Computed values

formula  symmetry  system  functional  density of states within about 0.4 eV of the Fermi level [states/eV per atom]  spin polarisation near the Fermi level [%]  net spin moment of the cell [μB]  largest spin moment on one atom [μB]
Ir₂ZnAl  P4/mmm  manganese-on-iridium substitution (Mn_Ir), 1 of 16 replaced  GGA-PBEsol  0.263  -7.81  3.54  3.229